Simulation summary

Within revPBE, a double perovskite MgLa2TiO6(010) slab (5.6 Å thin film) is found to have an ionization potential of 5.0 eV.
a monoclinic gallium oxide(100) slab (11.9 Å thin film) was studied in HSE06@PBE, where its ionization potential equals 8.4 eV.
A (11-20)-cut slab of GeTe (germanium telluride) (thickness ≈ 10 Å, Pb substituted for the outermost Ge) was studied in DFT (r2SCAN), where its ionization potential equals 4.0 eV.
Within optB88-vdW, an atomically thin sheet of HfZrSnSe6 (No. 149) (1L) is found to have an ionization potential of 6.0 eV.
Within DFT (PBE), a sheet of Pb4TeSe3 is found to have an ionization potential of 4.5 eV.
Within DFT (r2SCAN), the V_{Te}^0 defect (site 5 of 9) in a sheet of Bi5SbTe9 (30-atom supercell) is found to have an ionization potential of 5.1 eV.
Within DFT (PBEsol), an ordered CdSe0.5Te0.5(11-20) slab (No. 160) (8.9 Å thin film) is found to have an ionization potential of 5.5 eV.
a Cs2PtC2(11-20) slab (No. 164) (5.8 Å thin film) was studied in DFT (PBE), where its ionization potential equals 1.2 eV.
Within DFT (LDA), a PbSnO2(110) slab (No. 74) (7.9 Å thin film) is found to have an ionization potential of 4.9 eV.
The (10-10) facet of Li2SnF6 (lithium hexafluorostannate) (No. 162) (17.5 Å thin film) was studied in r2SCAN+D3(BJ), where its ionization potential equals 9.3 eV.
a BaMg2Sb2(10-11) slab (No. 164) (14.9 Å thin film) was studied in DFT (PBE), where its ionization potential equals 4.6 eV.
Within DFT (PBE), the (100) facet of titanium dioxide(B) (No. 12) (17.6 Å thin film) is found to have an ionization potential of 7.5 eV. Experiment gives TiO2 (anatase, I41/amd) an ionisation energy of 7.3 eV (valence band maximum relative to vacuum).
Within PBEsol+D3, an atomically thin sheet of Mg2H2O3 (No. 164) (1L) is found to have an ionization potential of 3.8 eV.
Within DFT (PBE), a zinc blende mercury selenide(110) slab (No. 216) (15.5 Å thin film) is found to have an ionization potential of 5.3 eV. Measurements on HgSe (F-43m) find an ionisation energy of 5.8 eV (photoelectric threshold).
a fluorite-type barium chloride(111) slab (4.3 Å thin film) was studied in DFT (r2SCAN), where its ionization potential equals 7.4 eV.
Within hybrid DFT (HSE06), a sheet of HfZrO4 is found to have an ionization potential of 9.0 eV.
Within DFT (PBEsol), the (11-20) surface of MgZnO2 (P3m1) (9.8 Å film) is found to have an ionization potential of 5.8 eV.
The (001) surface of rock-salt BaSe (Fm-3m) (10.0 Å film) was studied in r2SCAN+D3(BJ), where its ionization potential equals 4.4 eV. In the lab, BaSe (cubic, Fm-3m) shows an ionisation energy of 4.7 eV (298 K, photoelectric threshold).
Within HSEsol, a PbSnSSe(11-20) slab (No. 160) (4.2 Å thin film) is found to have an ionization potential of 5.1 eV.
Within DFT (LDA), a sheet of WSSe (Cm) (2 layers) (remark: doubtful) is found to have an ionization potential of 5.1 eV.
Within DFT (r2SCAN), an ordered Hf0.5Ti0.5O2(001) slab (No. 13) (10.2 Å thin film) is found to have an ionization potential of 6.3 eV.
Within DFT (PBE), an ordered Ge0.5Si0.5O2(010) slab (No. 14) (6.6 Å thin film) is found to have an ionization potential of 8.5 eV.
a wurtzite cadmium selenide(10-10) slab (No. 186) (3.8 Å thin film) was studied in DFT (PBE), where its ionization potential equals 5.6 eV. Measurements on CdSe (P63mc) find an ionisation energy of 6.65 eV.
Within DFT (PBEsol), a PbSn4Se5(100) slab (No. 139) (4.2 Å thin film) is found to have an ionization potential of 4.8 eV.